Computed values

[HSE06] Ti7InN2 (Fm-3m): electronic DOS in a window of about ±0.2 eV centered on the Fermi energy = 0.882 states/eV per atom
[PBEsol] trigonal InCuAg2 (No. 156), at p = 16 GPa (remark: doubtful): electronic DOS in a window of about ±0.2 eV centered on the Fermi energy = 0.244 states/eV per atom, ⟨v_F⟩ = 10.82 10⁵ m/s